DFT results

CH3 adsorbed on Ru(10-15) precovered with 1.8 acac per nm² (1.69 nm² cell, acac: acetylacetonate) was studied in r2SCAN+rVV10//rev-vdW-DF2 (remark: the same calculation in rev-vdW-DF2 missed its lab check on clean surfaces; the clean surface's cell may differ in width), where its ΔΔE_ads vs. clean surface (positive = weaker binding) equals -0.13 eV.